Simulation summary

## aluminum interstitial in amorphous Ni50Zr50, relaxed from the largest voids, mean over sites
r2SCAN meta-GGA results
remark: a learned potential made the glass
QTAIM charge of Al at the equilibrium position: 0.64 e
V_Bader(Al) at the energy minimum: 13.0 Å^3
μ(Al) at the equilibrium site: 0.0 Bohr magnetons
d_min(Al–X) at rest, X = any neighbouring atom: 2.40 Å

## amorphous AlN, one H2 molecule
transition-state theory on r2SCAN on r2SCAN+rVV10 geometries results
remark: not checked against measurements; a learned potential made the glass; for the intact gas, which may also react with the glass; may be too low, as a cell with no path isn't counted; uncertain by an order of magnitude or more; a real film may be far more permeable
median log10 gas permeability over 4 cells (mol·m⁻¹·s⁻¹·Pa⁻¹, dilute limit, 25 °C): -88.8
median log10 gas permeability over 4 cells (mol·m⁻¹·s⁻¹·Pa⁻¹, dilute limit, 200 °C): -61.1
median log10 gas permeability over 4 cells (mol·m⁻¹·s⁻¹·Pa⁻¹, dilute limit, 400 °C): -47.1

## atomic O adsorbed on α-quartz SiO2(0001) with 9.7 geminal silanols per nm², coverage 0.70 per nm², reacted: O2H (with OH from the surface, on Si)
rev-vdW-DF2//r2SCAN+rVV10 results
remark: the same calculation in r2SCAN+rVV10 missed its lab check; other products may be lower
reactive adsorption energy from the gas (negative if exothermic): -1.92 eV

## B3-type ZnO:In with cation-site occupancies of 4.17% In and 2.08% compensating vacancies, stress-free, one quasi-random Zn45In2O48 cell
DFT-LDA results
remark: not checked against measurements
lattice parameter a: 4.509 Å